{"formula": "AuInO2", "sg": "P63/mmc", "xc": "r2SCAN", "E_form [eV/atom]": -1.17}
{"formula": "ordered SrZr0.75Ti0.25O3", "sg": "P21, No. 4", "xc": "HSE06", "E_form [eV/atom]": -3.37}
{"formula": "ordered P2Te1.5Se1.5", "sg": "Cm, No. 8", "xc": "r2SCAN+rVV10", "E_form [eV/atom]": 0.11}
{"formula": "Hf12Sn3NbO32", "sg": "P1, No. 1", "xc": "r2SCAN", "E_form [eV/atom]": -3.33}
{"formula": "Rb16MgFe15F48", "sg": "Fmmm", "xc": "r2SCAN+U", "E_form [eV/atom]": -2.83}
{"formula": "Cu2AlSe2S", "sg": "P-3m1, No. 164", "case": "spin-unpolarized", "xc": "HSE06", "E_form [eV/atom]": -0.49}
{"formula": "Ti2N2F", "sg": "I4/mmm, No. 139", "xc": "r2SCAN", "E_form [eV/atom]": -2.33}
{"formula": "Nb5Si4", "sg": "P41212, No. 92", "xc": "r2SCAN", "E_form [eV/atom]": -0.65}
{"formula": "Li7Mn16O32", "sg": "P1, No. 1", "xc": "r2SCAN+U", "E_form [eV/atom]": -2.03}
{"formula": "V3Te", "sg": "Pm-3n, No. 223", "xc": "r2SCAN", "E_form [eV/atom]": -0.19}
{"formula": "NaTlBaO3", "sg": "C2/c, No. 15", "xc": "r2SCAN", "E_form [eV/atom]": -1.74}
{"formula": "CaCu2Zn9", "sg": "I41/amd, No. 141", "xc": "r2SCAN", "E_form [eV/atom]": -0.22}
{"formula": "ordered Sr0.875Ca0.125Bi2O6", "sg": "P-31m, No. 162", "xc": "HSE06", "E_form [eV/atom]": -1.30}
{"formula": "SrSb2", "sg": "C2/m, No. 12", "xc": "r2SCAN+rVV10", "E_form [eV/atom]": -0.71}
{"formula": "LaPb2Bi2", "sg": "R-3m, No. 166", "xc": "r2SCAN", "E_form [eV/atom]": -0.40}
{"formula": "GaZr6N4", "sg": "P63/mmc, No. 194", "xc": "r2SCAN", "E_form [eV/atom]": -1.51}